DFT results

Formula, Symmetry, Case, Method, Result
Co4Pd3Pt2Ni4, "Cm, #8", -, optPBE-vdW, DOS within ~0.4 eV of EF 1.219 states/eV per atom; spin polarization near EF -61.08 %; largest local spin magnetic moment μ_spin 1.842 Bohr magnetons
Ti5NbC3N3, "P3m1, #156", "neutral missing nitrogen atom (v_N) (site 2 of 3), 48-atom cell", r²SCAN, mean outward displacement of first-shell atoms from the defect site 0.029 Å; largest displacement of a host atom 0.056 Å